DFT results

alpha-cristobalite SiO₂ (101) surface carrying 4.9 × 10¹⁴ single silanols/cm², band of the Si-O stretch of OH bonded to Si (mixed with the bend of OH bonded to Si; motion of the slab's own bonds; 5 modes per cell) at the reacting site before the step O-H* + RuCp2 → O-Ru(C5H5)* + CpH, 1.6 nm² supercell | DFT (PBEsol) | mean length of the bonds involved in the stretch 1.641 angstrom
Si(110) slab with H atoms on the remaining surface sites, band of the Ge-Si stretch of SiH3 bonded to Ge (one mode per cell) at the reacting site before the step SiH3* → SiH* + H2(g) (at two bonded surface atoms (Ge-SiH3 and Ge-H)), 1.3 nm² supercell | rev-vdW-DF2 | mean length of the bonds involved in the stretch 2.406 angstrom
amorphous InGaZnO4 with 6.9 OH per nm², band of the W-F stretch of F bonded to W (mixed with the bend of OH bonded to two Zn; the lower in wavenumber of 2 such; 2 modes per cell) at the reacting site after the step O-H* + WF6 → O-WF5* + HF, 1.2 nm² cell | r2SCAN+rVV10 (remark: one small patch, and a learned potential made the glass; the product may have lower forms) | mean length of the bonds involved in the stretch 1.903 angstrom | bond-projected interatomic force constant in Cartesian coordinates 18.6 eV/Å² | share of the assigned vibration in the band 46 %
β-Si3N4(0001) with 6.0 OH and 6.0 NH per nm², band of the Si-O stretch of O bonded to Hf and Si (one mode per cell) at the reacting site after the step O-H* + Hf(NMe2)4 → O-Hf(NMe2)3* + HNMe2, 1.5 nm² cell | DFT (PBEsol) (remark: the product may have lower forms) | mean length of the bonds involved in the stretch 1.624 angstrom
uncovered (111) face of iridium, band of the C-H stretch of CH2 bonded to C and Ir (the lower in wavenumber of 2 such; one mode per cell) at the reacting site after the step ZnEt* → Zn* + Et* (earlier: ZnEt2 dissociates at its bond to Et), 1.0 nm² supercell | rev-vdW-DF2 (remark: the product may have lower forms) | mean length of the bonds involved in the stretch 1.108 angstrom
clean monoclinic HfO₂(1̄11) surface, band of the Hf-Cl stretch of Cl bonded to Hf (one mode per cell) at the reacting site before the step HfCl3* → HfCl2* + Cl* (earlier: HfCl4 dissociates at its bond to Cl), 1.3 nm² supercell | DFT (PBEsol) | mean length of the bonds involved in the stretch 2.308 angstrom
OH-terminated α-Al₂O₃(0001) with 15.3 bridging OH nm⁻², band of the O-H stretch of hydrogen-bonded OH bonded to two Al (the higher in wavenumber of 2 such; one mode per cell) at the reacting site before the step O-H* + O-Hf(OH)3* → (O)2Hf(OH)2* + H2O (earlier: HfCl4 binds at O-H and loses Cl as HCl, then H2O replaces the grafted group's Cl with OH, releasing HCl (three times)), 1.4 nm² supercell | rev-vdW-DF2 | mean length of the bonds involved in the stretch 0.979 angstrom
bare GaN(101̄0), band of the symmetric C-H stretch of CH3 bonded to N (8 modes per cell) at the reacting site after the step Hf(NMe2)4 → Hf(NMe2)3* + NMe2*, 1.0 nm² supercell | rev-vdW-DF2 (remark: the product may have lower forms) | mean length of the bonds involved in the stretch 1.108 angstrom
uncovered (111) face of aluminum, band of the antisymmetric C-H stretch of CH3 bonded to N (mixed with the symmetric C-H stretch of CH3 bonded to N; the lower in wavenumber of 2 such; 6 modes per cell) at the reacting site after the step Hf(NMe2)4 → Hf(NMe2)3* + NMe2*, 1.1 nm² supercell | r2SCAN+rVV10 (remark: the product may have lower forms) | mean length of the bonds involved in the stretch 1.103 angstrom | bond-projected interatomic force constant in Cartesian coordinates 27.0 eV/Å²
bare anatase TiO2(101), band of the Mo-O stretch of O bonded to Mo and two Ti (one mode per cell) at the reacting site after the step MoO2Cl2 → MoO2Cl* + Cl*, 1.2 nm² cell | r2SCAN+rVV10 (remark: the product may have lower forms) | mean length of the bonds involved in the stretch 1.818 angstrom | bond-projected interatomic force constant in Cartesian coordinates 25.8 eV/Å² | share of the assigned vibration in the band 77 %
bare Cu(100), band of the Mo-O stretch of O bonded to two Cu and Mo (one mode per cell) at the reacting site after the step MoO2Cl2 → MoO2Cl* + Cl*, 1.0 nm² cell | rev-vdW-DF2 (remark: the product may have lower forms) | mean length of the bonds involved in the stretch 1.794 angstrom
uncovered (110) face of tungsten, band of the W-O stretch of O bonded to Mo and three W (mixed with the Mo-O stretch of O bonded to Mo and three W; the 2nd highest in wavenumber of 3 such; 2 modes per cell) at the reacting site after the step MoO2Cl* → MoO2* + Cl* (earlier: MoO2Cl2 dissociates at its bond to Cl), 1.1 nm² supercell | r2SCAN+rVV10 (remark: other bonds also changed, which the equation doesn't show; the product may have lower forms) | mean length of the bonds involved in the stretch 2.133 angstrom | bond-projected interatomic force constant in Cartesian coordinates 5.1 eV/Å² | share of the assigned vibration in the band 64 %
bare hexagonal La₂O₃(0001), band of the C-H stretch of CH3 bonded to N (the 3rd highest in wavenumber of 3 such; one mode per cell) at the reacting site after the step SiMe3(NMe2) → SiMe3* + NMe2*, 1.2 nm² supercell | rev-vdW-DF2 (remark: the product may have lower forms) | mean length of the bonds involved in the stretch 1.133 angstrom
hydrogen-terminated Si₀.₅Ge₀.₅(100) (2×1 reconstruction, one hydrogen atom at each end of every dimer), band of the antisymmetric N-C stretch of CH3 bonded to N (3 modes per cell) at the reacting site after the step Si-H* + Hf(NMe2)4 → Si-Hf(NMe2)3* + HNMe2, 1.2 nm² supercell | rev-vdW-DF2 (remark: one random arrangement of the alloy; the product may have lower forms) | mean length of the bonds involved in the stretch 1.452 angstrom
uncovered (0001) face of ruthenium, band of the C-H stretch of CH3 bonded to C (the lower in wavenumber of 2 such; 2 modes per cell) at the reacting site after the step SiH3(NiPr2) → SiH3* + NiPr2*, 1.0 nm² supercell | rev-vdW-DF2 (remark: the product may have lower forms) | mean length of the bonds involved in the stretch 1.114 angstrom
hydroxylated MgO(111) at a bridging-OH coverage of 13.1 per nm², band of the O-H stretch of weakly hydrogen-bonded OH bonded to Hf and three Mg (the higher in wavenumber of 2 such; one mode per cell) at the reacting site after the step O-H* + Hf(NMe2)4 → O-Hf(NMe2)3* + HNMe2, 0.9 nm² supercell | rev-vdW-DF2 (remark: the product may have lower forms) | mean length of the bonds involved in the stretch 0.973 angstrom